DFT results

Task: estimate the PET-OMAD-S (machine-learned potential) result for the (100) surface of PbBr2 in P42/mnm (10.6 Å film).
Answer: surface energy 0.15 J m-2

Task: estimate the PBE result for the (100) surface of PdP2 in C2/c (5.9 Å film).
Answer: surface energy 0.81 J m-2

Task: estimate the PBEsol result for Li3LaBi2 (10-10) in P-3m1, no. 164 (thickness t = 16.2 Å).
Answer: surface energy 0.90 J m-2

Task: estimate the r2SCAN result for delta-WN (11-20) (thickness t = 8.5 Å).
Answer: surface energy 1.85 J m-2

Q: What does PBEsol give for the (110) surface of SiO2 in I-4 (18.8 Å film) (remark: doubtful: it includes the strain energy of another functional's geometry)?
A: The surface energy is 1.69 J m-2.
As measured, SiO2 (amorphous) has a mean surface energy of 0.259 J/m² (296 K, heat of solution).

Q: What does PBE give for FeNiB2 (010) in Amm2, no. 38 (thickness t = 5.8 Å)?
A: The surface energy is 2.85 J m-2.

Task: estimate the r2SCAN result for the (010) surface of Cd3SSe2 in Imm2 (12.7 Å film) (remark: doubtful: it includes the strain energy of another functional's geometry).
Answer: surface energy 0.36 J m-2

Q: What does PBEsol+D3(BJ) give for In3PAsSb (010) in Imm2, no. 44 (thickness t = 6.5 Å) (remark: doubtful: it includes the strain energy of another functional's geometry)?
A: The surface energy is 0.82 J m-2.

Q: What does WC give for Li2Mg4CoAu (11-20) in R-3m, no. 166 (thickness t = 6.8 Å) (remark: doubtful: it includes the strain energy of another functional's geometry)?
A: The surface energy is 1.15 J m-2.

Q: What does WC give for 2H-Ag (0001) (thickness t = 7.3 Å) (remark: doubtful: it includes the strain energy of another functional's geometry)?
A: The surface energy is 1.02 J m-2.
Experiment gives Ag (Fm-3m) a mean surface energy of 1.12 J/m² (solid at melting point).

Task: estimate the r2SCAN result for RbAsF6 (11-20) in R-3, no. 148 (thickness t = 3.8 Å).
Answer: surface energy 0.13 J m-2

Task: estimate the PBEsol result for Na2SO4-V (010) (thickness t = 7.3 Å).
Answer: surface energy 0.45 J m-2

Task: estimate the PBEsol result for TaMoN2 (10-10) in P-3m1, no. 164 (thickness t = 7.5 Å).
Answer: surface energy 2.37 J m-2

Q: What does PET-MAD-S 1.6 (machine-learned potential) give for InAlSb2 (11-20) in R3m, no. 160 (thickness t = 4.5 Å)?
A: The surface energy is 0.46 J m-2.

Task: estimate the PBEsol result for the (10-11) surface of Fe2O3 in R-3c (7.8 Å film).
Answer: surface energy 1.65 J m-2
In the lab, Fe2O3 (haematite, R-3c) shows a mean surface energy of 1.357 J/m² (surface free energy in vacuo).

Task: estimate the r2SCAN result for SiC3 (11-20) in R3m, no. 160 (thickness t = 7.1 Å) (remark: doubtful: it includes the strain energy of another functional's geometry).
Answer: surface energy 2.39 J m-2

Q: What does PET-OMat-S+D3(BJ) (machine-learned potential) give for chalcopyrite ZnSiAs2 (110) (thickness t = 5.9 Å)?
A: The surface energy is 0.90 J m-2.

Q: What does LDA give for VGe2 (0001) in P6222, no. 180 (thickness t = 6.6 Å) (remark: doubtful: it includes the strain energy of another functional's geometry)?
A: The surface energy is 1.92 J m-2.

Task: estimate the PBE+D3 result for the (11-20) surface of Hg2SeTe in R3m (4.5 Å film) (remark: doubtful: it includes the strain energy of another functional's geometry).
Answer: surface energy 0.35 J m-2

Q: What does PBEsol give for HgMgTe2 (11-20) in R3m, no. 160 (thickness t = 4.6 Å)?
A: The surface energy is 0.23 J m-2.

Q: What does vdW-DF-cx give for RhGe (001) in Pnma, no. 62 (thickness t = 9.7 Å) (remark: doubtful: it includes the strain energy of another functional's geometry)?
A: The surface energy is 1.91 J m-2.

Task: estimate the LDA result for monoclinic ZrO2 (010) in P21/c, no. 14 (thickness t = 7.9 Å) (remark: doubtful: it includes the strain energy of another functional's geometry).
Answer: surface energy 2.59 J m-2
As measured, ZrO2 (monoclinic, P21/c) has a mean surface energy of 3.4 J/m² (surface enthalpy, anhydrous surface, averaged over facets, calorimetry on nanoparticles).

Q: What does PET-OMAD-S (machine-learned potential) give for TiW2 (100) in Fmmm, no. 69 (thickness t = 7.8 Å)?
A: The surface energy is 3.32 J m-2.

Task: estimate the PBE result for α-Ti (0001) (thickness t = 20.4 Å) (remark: doubtful: it includes the strain energy of another functional's geometry).
Answer: surface energy 2.01 J m-2
In the lab, Ti (P63/mmc) shows a mean surface energy of 1.7 J/m².

Task: estimate the MACE-MPA-0 (machine-learned potential) result for alpha-NiS (10-10) in P63/mmc, no. 194 (thickness t = 11.8 Å).
Answer: surface energy 0.53 J m-2

Task: estimate the PBE result for the (010) surface of Zn6SSe5 in Cm (6.0 Å film).
Answer: surface energy 0.34 J m-2

Q: What does PET-OMat-S (machine-learned potential) give for the (010) surface of marcasite FeTe2 in Pnnm (6.1 Å film)?
A: The surface energy is 0.63 J m-2.

Q: What does PBEsol give for In2GaSb3 (11-20) in P3m1, no. 156 (thickness t = 6.8 Å)?
A: The surface energy is 0.48 J m-2.

Q: What does PBEsol give for Sc2GaN3 (10-10) in P-3m1, no. 164 (thickness t = 8.2 Å) (remark: doubtful: it includes the strain energy of another functional's geometry)?
A: The surface energy is 2.80 J m-2.

Q: What does PBEsol give for In2ScAlAs4 (11-20) in P3m1, no. 156 (thickness t = 6.3 Å)?
A: The surface energy is 0.63 J m-2.

Task: estimate the WC result for HfSiC2 (11-20) in P3m1, no. 156 (thickness t = 5.0 Å) (remark: doubtful: it includes the strain energy of another functional's geometry).
Answer: surface energy 1.93 J m-2

Q: What does PBE give for the (10-10) surface of TiN in P63/mmc (5.0 Å film) (remark: doubtful: it includes the strain energy of another functional's geometry)?
A: The surface energy is 2.07 J m-2.